transition-state theory on HSE06-D3(BJ)//r2SCAN+rVV10 predicts that the ligand transfer F* + SiCl3(CH3) → Cl* + SiFCl2(CH3), which hands Cl to a top Si atom (originally bonded to 3 O and 1 F) on crystalline SiO₂ in the α-cristobalite form, (101) face, with 4.9 F atoms/nm² (periodic surface cell, 1.63 nm² in area) (remark: r2SCAN+rVV10 missed its lab check on barriers) has a log10 of the rate per empty site in s⁻¹ for gas-phase reactant at 1 Torr crossing the barrier at 150 °C of -20.0, a log10 of the rate per empty site in s⁻¹ for gas-phase reactant at 1 Torr crossing the barrier at 250 °C of -16.1, a log10 of the rate per empty site in s⁻¹ for gas-phase reactant at 1 Torr crossing the barrier at 350 °C of -13.4, a log10 of the surface reaction rate constant in s⁻¹ at 150 °C, from the adsorbed state of -13.3, a log10 of the surface reaction rate constant in s⁻¹ at 250 °C, from the adsorbed state of -8.5 and a log10 of the surface reaction rate constant in s⁻¹ at 350 °C, from the adsorbed state of -5.3.
transition-state theory on ωB97M-V//r2SCAN+rVV10 gives the etch step (*Ge)2(*GeH)SiH + HCl(g) → (*Ge)2SiHCl + *GeH2 (HCl breaking the Si-Ge dimer bond; Ge in place of three of the site's Si neighbours) on Si(100)-(2×1), with one H on each dimer atom (1.18 nm² cell) (remark: r2SCAN+rVV10 missed its lab check on barriers) a log10 of the rate per empty site in s⁻¹ for gas-phase reactant at 1 Torr crossing the barrier at 25 °C of -20.1, a log10 of the rate per empty site in s⁻¹ for gas-phase reactant at 1 Torr crossing the barrier at 250 °C of -10.1, a log10 of the rate per empty site in s⁻¹ for gas-phase reactant at 1 Torr crossing the barrier at 600 °C of -4.7, a log10 of the surface reaction rate constant in s⁻¹ at 25 °C, from the adsorbed state of -14.2 and a log10 of the surface reaction rate constant in s⁻¹ at 250 °C, from the adsorbed state of -3.5.